| crystal | system | method | solution energy of Co on the Si site [eV] | ΔH_sol(Co on Si site) at saturation [eV] | ΔV per Co-for-Si substitution [Å^3] | binding energy E_bind of the Co–vacancy pair (Co on the Si sublattice) [eV] |
|---|---|---|---|---|---|---|
| hexagonal tantalum disilicide | dilute-limit Co incorporation | r2SCAN | 0.86 | 1.73 | 0.6 | -0.31 |